DFT results

When a two-dimensional (2D) nanosheet of CaMgP<sub>2</sub>Se<sub>6</sub> (R3, no. 146) (1-layer slab) is calculated with r2SCAN+D3(BJ), the energy of cleavage is 0.3 J m⁻².

When a neutral Ge vacancy (site 6 of 9) in Ge9Si7 (Pmm2) (32-atom cell) is calculated with r²SCAN, the calculated energy gap between occupied and unoccupied states is 0.000 eV.

We ran r²SCAN on a neutral Al-on-Hf antisite in Hf2Zr2Al3 (Cmmm) (28-atom cell, from the pure elements) and found that its formation energy E<sub>f</sub> is 0.6 eV.

When Sr<sub>2</sub>CaPdAl<sub>3</sub>Ge<sub>2</sub> (Amm2, no. 38) is calculated with MACE-MPA-0 (machine-learned potential), the bulk modulus B is 51 GPa.

We ran BEEF-vdW on Nb4AlSnC2 (P-6m2) and found that its average DOS within approximately ±0.4 eV of the Fermi level is 0.476 states/eV per atom.

When the (10-10) surface of In4PAs3 (R-3m) (5.7 Å film) is calculated with HSE, the calculated band gap E<sub>g</sub> is 0.0 eV.

We ran r²SCAN on the Sr<sub>5</sub>Se<sub>4</sub>Te(001) surface (I4/m, no. 87) (6.3 Å thick) and found that its IP is 4.8 eV.

When the Nb<sub>Ta</sub> defect in TaPt<sub>2</sub>Se<sub>6</sub> (P-3m1, no. 164) (sublattice concentration 1/4) is calculated with rVV10, the average DOS within approximately ±0.4 eV of the Fermi level is 0.334 states/eV per atom.

When the P<sub>Al</sub><sup>0</sup> defect (site 3 of 3) in Ga<sub>5</sub>Al<sub>3</sub>P<sub>2</sub>As<sub>6</sub> (Pm, no. 6) (32-atom simulation cell) is calculated with HSE (remark: doubtful), the calculated largest E<sub>g</sub> near the Fermi energy is 0.237 eV.

When the (100) surface of CsPbBr3 (Cmcm) (8.9 Å film) is calculated with HSE, the EA is 2.5 eV.

We ran HSE on BaY<sub>2</sub>O<sub>4</sub> (Fd-3m, no. 227) and found that its enthalpy of formation is -3.4 eV per atom.

When rhombohedral MgLaAu4Zn2 (R-3m) is calculated with r²SCAN, the a is 4.481 Å and the cell length c is 26.95 Å.

When the Ta<sub>Cu</sub><sup>0</sup> defect in TiTaCu<sub>2</sub>Ge<sub>4</sub> (P4mm, no. 99) (32-atom cell, μ<sub>i</sub> = μ<sub>i</sub>(pure element)) is calculated with GGA-PBEsol, the formation energy E<sub>f</sub> is 1.5 eV.

When Ni<sub>5</sub>Al (Cmmm, no. 65) is calculated with HSE, the average DOS within approximately ±0.4 eV of the Fermi level is 0.279 states/eV per atom, the spin polarization around the Fermi energy is -18.52 % and the largest single-site spin moment (m<sub>max</sub>) is 0.799 μ_B.

We ran r2SCAN+rVV10 on the Vac<sub>W</sub><sup>0</sup> defect in V<sub>2</sub>WSi<sub>6</sub> (C222, no. 21) (36-atom cell, μ<sub>i</sub> = μ<sub>i</sub>(pure element)) (remark: doubtful: it includes the strain energy of another functional's geometry) and found that its formation energy E<sub>f</sub> is 3.1 eV.

When the V<sub>Ag</sub><sup>0</sup> defect in Zr<sub>5</sub>AgSn<sub>3</sub> (P6<sub>3</sub>/mcm, no. 193) (36-atom cell, μ<sub>i</sub> = μ<sub>i</sub>(pure element)) is calculated with r²SCAN, the formation energy E<sub>f</sub> is 0.3 eV.